Calculated properties

Calculations on MnNi3 (P4/mmm) with DFT-PBEsol yield a formation enthalpy of 0.04 eV atom⁻¹.
With revTPSS, we obtain for Ta2Mo3C5 (P-6m2) (remark: doubtful: it includes the strain energy of another functional's geometry) a formation enthalpy of -0.28 eV atom⁻¹.
With PBE+U, we obtain for Rb4YCoO5 (Cmcm) a formation enthalpy of -1.79 eV atom⁻¹.
With DFT-PBE, we obtain for Bi2RuFeO6 (R3) a formation enthalpy of -1.07 eV atom⁻¹.
Calculations on B6N5P (R32) with PET-OMat-S (machine-learned potential) (remark: doubtful: it includes the strain energy of another functional's geometry) yield a formation enthalpy of -0.84 eV atom⁻¹.
With DFT-PBEsol, we obtain for RuPd2NiGe4 (Pm) a formation enthalpy of -0.41 eV atom⁻¹.
Calculations on InGaB2N4 (P-42m) with SevenNet-l3i5+D3(BJ) (machine-learned potential) yield a formation enthalpy of -0.30 eV atom⁻¹.
With PET-MAD-S 1.6 (machine-learned potential), we obtain for Sc2Ge2Te5 (P-3m1) (remark: doubtful: it includes the strain energy of another functional's geometry) a formation enthalpy of -0.77 eV atom⁻¹.
Calculations on Cd6SSe5 (R3) with optB88-vdW yield a formation enthalpy of -0.64 eV atom⁻¹.
Calculations on TaWN2 (Pmm2) with DFT-PBEsol (remark: doubtful: it includes the strain energy of another functional's geometry) yield a formation enthalpy of -0.83 eV atom⁻¹.
With DFT-PBEsol, we obtain for CoFeNi2 (Pmmm) (remark: not the ground state) a formation enthalpy of 0.09 eV atom⁻¹.
With PET-OMat-S (machine-learned potential), we obtain for LuMnNi4In2 (R-3m) a formation enthalpy of -0.24 eV atom⁻¹.
With SevenNet-l3i5 (machine-learned potential), we obtain for Hf2Ni (I4/mcm) a formation enthalpy of -0.36 eV atom⁻¹.
Calculations on Hf3GeO8 (Pm-3m) with DFT-r2SCAN yield a formation enthalpy of -3.09 eV atom⁻¹.
With DFT (LDA), we obtain for Cd2Be2S3Te (P3m1) a formation enthalpy of -0.61 eV atom⁻¹.
Calculations on Hf2ZrSiO8 (I-4m2) with DFT-PBEsol yield a formation enthalpy of -3.19 eV atom⁻¹.